DFT-HSE06 predicts that a neutral Y vacancy (VY) (14-fold site) in hexagonal Y6NiIn2 intermetallic (P-62m) (relative to the pure elements, supercell of 27 atoms) (remark: doubtful: it includes the strain energy of another functional's geometry) has a formation energy of 2.06 eV.
r²SCAN+D3(BJ) predicts that a neutral Al vacancy (VAl) (site 3 of 3) in rhombohedral AgAl6 intermetallic (R-3m) (28-atom host supercell, Ag-rich regime) (remark: doubtful) has a formation energy of 1.05 eV.
DFT-HSE06 gives the neutral Si self-interstitial (Si_i) in tetragonal Mg2IrSi2 (magnesium iridium silicide) (P4/mbm) (relative to the pure elements, supercell of 40 atoms) (remark: doubtful: it includes the strain energy of another functional's geometry) a formation energy of 0.68 eV.
PET-MAD-S 1.6 (machine-learned potential) predicts that a neutral Ba interstitial in Ba2Pd6AlB (C2/m) (30-atom cell, from the pure elements) (remark: doubtful) has a formation energy of 1.99 eV.
MACE-MPA-0 (machine-learned potential) gives a neutral Ru vacancy (VRu) in tetragonal RuIn2 intermetallic (P4/mmm) (24-atom host supercell, In-rich regime) a formation energy of 0.14 eV.
PET-MAD-S 1.6 (machine-learned potential) predicts that a neutral Hg vacancy (site 1 of 2) in Hg2Zn5Te7 (R3m) (42-atom cell, from the pure elements) has a formation energy of 1.24 eV.
r²SCAN+rVV10 predicts that a neutral Cs vacancy in CsGaSe2 (C2) (32-atom cell, from the pure elements) (remark: doubtful: it includes the strain energy of another functional's geometry) has a formation energy of 4.14 eV.
PET-MAD-S 1.6 (machine-learned potential) gives a neutral Ti vacancy (VTi) (site 2 of 7) in triclinic Ti13Co2 intermetallic (P-1) (30-atom host supercell, Ti-rich regime) a formation energy of 1.27 eV.
DFT-PBEsol gives a neutral N vacancy (site 1 of 6) in TiTa3W2N6 (P3m1) (48-atom cell, from the pure elements) a formation energy of 4.39 eV.
DFT-r2SCAN predicts that a neutral Zr vacancy (VZr) (15-fold site) in orthorhombic Zr3AuC (zirconium gold carbide) (Cmcm) (relative to the pure elements, supercell of 30 atoms) has a formation energy of 4.31 eV.
DFT-r2SCAN gives neutral Fe on the Ni site (FeNi) in tetragonal FePtPdNi intermetallic (I-4m2) (relative to the pure elements, supercell of 32 atoms) a formation energy of -0.22 eV.
SOGGA predicts that a neutral Ga vacancy (VGa) (8-fold site) in monoclinic Ca3Cu2Ga9 intermetallic (C2/m) (relative to the pure elements, supercell of 28 atoms) (remark: doubtful: it includes the strain energy of another functional's geometry) has a formation energy of 1.46 eV.